crystal & symmetry & case & method & remark & result \\
\hline
PuAl3 & Pm-3m & +3% biaxial strain in the (001) plane & MACE-MPA-0 (machine-learned potential) & - & strain energy per atom 15.86 meV/atom; avg. in-plane stress (+ = tension) 4.066 GPa \\
TiCo & Pm-3m & -3.6% uniaxial strain along [111] & BEEF-vdW & - & strain energy per atom 11.10 meV/atom; stress along the uniaxial loading direction (positive for tension) -7.323 GPa \\
InGa2Se4 & P-42m & -1.2% biaxial strain in the (100) plane & PET-OMat-S (machine-learned potential) & - & strain energy per atom 0.227 meV/atom; avg. in-plane stress (+ = tension) -0.092 GPa \\
stannite CdCu2GeTe4 & - & +2.4% biaxial strain parallel to (001) & LDA & - & strain energy per atom 5.847 meV/atom; avg. in-plane stress (+ = tension) 1.433 GPa \\
TaMnNi5Rh & Pmmm & -0.8% uniaxial strain along [010] & PET-OMat-S (machine-learned potential) & - & strain energy per atom 0.637 meV/atom; stress along the uniaxial loading direction (positive for tension) -2.126 GPa \\
AlNi4Ca4 & C2/m, No. 12 & +1.5% biaxial strain parallel to (010) & SevenNet-0 (machine-learned potential) & - & strain energy per atom 1.772 meV/atom; avg. in-plane stress (+ = tension) 0.905 GPa \\
InPt5Ge & P4/mmm, No. 123 & -0.75% biaxial strain parallel to (001) & MACE-MPA-0 (machine-learned potential) & - & strain energy per atom 1.331 meV/atom; avg. in-plane stress (+ = tension) -1.725 GPa \\
AgCoTa & Cmcm, No. 63 & -0.8% axial strain in the [010] direction & EAM (force field) & doubtful: it relaxed to a cell whose proportions differ from the given one's by over 8% & strain energy per atom 0.329 meV/atom; stress along the uniaxial loading direction (positive for tension) -0.860 GPa \\